Computed values

At the DFT-PBEsol level, a (100) slab of orthorhombic TiIrO4 in Cmmm (6.4 Å film) shows a surface formation energy of 1.3 J/m2.
At the DFT-PBE level, a (11-20) slab of rhombohedral GaAlN2 in R3m (9.4 Å film) (remark: doubtful: it includes the strain energy of another functional's geometry) shows a surface formation energy of 2.1 J/m2.
According to PET-OMat-S (machine-learned potential), the (11-20) surface of RhCo in P-6m2 (6.6 Å film) has a surface formation energy of 2.4 J/m2.
According to DFT-PBEsol, the (010) surface of FeCoB2 in Pmc21 (11.8 Å film) (remark: doubtful: it includes the strain energy of another functional's geometry) has a surface formation energy of 3.8 J/m2.
According to PET-OMat-S (machine-learned potential), a (010) slab of orthorhombic NbWMo2 in Cmmm (6.7 Å film) has a surface formation energy of 2.8 J/m2.
According to vdW-DF-cx, a (001) slab of cubic iridium ditelluride in Pa-3 (9.8 Å film) (remark: doubtful: it includes the strain energy of another functional's geometry) has a surface formation energy of 0.8 J/m2.
At the rVV10 level, a (100) slab of tetragonal InGa2As3 in I-4m2 (8.3 Å film) shows a surface formation energy of 0.7 J/m2.
At the DFT (LDA) level, a (110) slab of rocksalt indium monoselenide (8.4 Å film) (remark: doubtful: it includes the strain energy of another functional's geometry) shows a surface formation energy of 0.4 J/m2.
According to DFT-PBEsol, the (110) surface of rock-salt HfC in Fm-3m (9.7 Å film) (remark: doubtful: it includes the strain energy of another functional's geometry) has a surface formation energy of 3.9 J/m2. As measured, HfC (phase not stated) has a mean surface energy of 2.13 J/m² (1723 K, multiphase equilibrium).
According to MS2, the (11-20) surface of Pb2SSe in R-3m (8.6 Å film) (remark: doubtful: it includes the strain energy of another functional's geometry) has a surface formation energy of 0.3 J/m2.
According to DFT-r2SCAN, the (11-20) surface of Sn2Si3C2Ge3 in R3m (7.5 Å film) has a surface formation energy of 0.7 J/m2.
According to SevenNet-0 (machine-learned potential), a (100) slab of orthorhombic Sc3CoC4 in Immm (6.8 Å film) has a surface formation energy of 1.6 J/m2.
At the DFT-PBEsol level, a (10-10) slab of trigonal PtCu5 in P-3m1 (4.5 Å film) shows a surface formation energy of 1.9 J/m2.
At the DFT (LDA) level, a (110) slab of cubic ZrPtSi in F-43m (6.4 Å film) (remark: doubtful: it includes the strain energy of another functional's geometry) shows a surface formation energy of 2.3 J/m2.
At the DFT-PBEsol level, a (010) slab of orthorhombic InAlN2 in Pmc21 (5.8 Å film) shows a surface formation energy of 1.5 J/m2.
According to rSCAN, a (101) slab of tetragonal KInTe2 in I4/mcm (5.7 Å film) (remark: doubtful: it includes the strain energy of another functional's geometry) has a surface formation energy of 0.2 J/m2.
At the TPSS level, a (010) slab of monoclinic SnGe2Te3 in Cm (8.6 Å film) (remark: doubtful: it includes the strain energy of another functional's geometry) shows a surface formation energy of 0.2 J/m2.
According to DFT-r2SCAN, a (11-20) slab of hexagonal aluminum monoxycarbide in P-6m2 (10.4 Å film) (remark: doubtful: it includes the strain energy of another functional's geometry) has a surface formation energy of 1.4 J/m2.
According to DFT-r2SCAN, the (11-20) surface of In3AsSb2 in P-3m1 (4.1 Å film) (remark: doubtful: it includes the strain energy of another functional's geometry) has a surface formation energy of 0.3 J/m2.
At the DFT-PBEsol level, a (101) slab of tetragonal CsMn2P2 in I4/mmm (11.1 Å film) (remark: doubtful: it includes the strain energy of another functional's geometry) shows a surface formation energy of 0.9 J/m2.
According to PW91, a (10-10) slab of hexagonal close-packed ruthenium (14.1 Å film) (remark: doubtful: it includes the strain energy of another functional's geometry) has a surface formation energy of 3.0 J/m2.
At the PET-OMAD-S (machine-learned potential) level, a (100) slab of orthorhombic Al5P4As in Imm2 (3.9 Å film) shows a surface formation energy of 0.8 J/m2.
According to PET-MAD-S 1.6+D3(BJ) (machine-learned potential), a (010) slab of calcium carbide-II (8.2 Å film) has a surface formation energy of 1.1 J/m2.
According to PBE+D3, a (010) slab of orthorhombic MgZnO2 in Cmmm (7.9 Å film) has a surface formation energy of 3.5 J/m2.
According to DFT (LDA), the (110) surface of TiCoCuAl in Pmm2 (6.5 Å film) (remark: doubtful: it includes the strain energy of another functional's geometry) has a surface formation energy of 1.8 J/m2.
According to PW91, a (110) slab of bcc iron (6.0 Å film) has a surface formation energy of 2.5 J/m2. Experiment gives Fe (δ, Im-3m) a mean surface energy of 2.08 J/m² (solid at melting point).
At the DFT-PBE level, the (10-10) surface of RuNi in R-3m (6.1 Å film) shows a surface formation energy of 2.5 J/m2.
According to RPBE, a (11-20) slab of β-copper(I) chloride (9.3 Å film) has a surface formation energy of 0.0 J/m2.
According to PET-MAD-S 1.6 (machine-learned potential), a (11-20) slab of trigonal zinc silicon nitride in P3m1 (7.7 Å film) has a surface formation energy of 1.2 J/m2.
According to DFT-PBEsol, a (11-20) slab of rhombohedral RhPt in R-3m (5.5 Å film) has a surface formation energy of 2.6 J/m2.
According to DFT-PBEsol, the (110) surface of chalcopyrite CuAlSe2 in I-42d (7.9 Å film) has a surface formation energy of 0.5 J/m2.
At the SevenNet-0 (machine-learned potential) level, a (010) slab of orthorhombic Ta2AsP in Imm2 (3.4 Å film) shows a surface formation energy of 1.5 J/m2.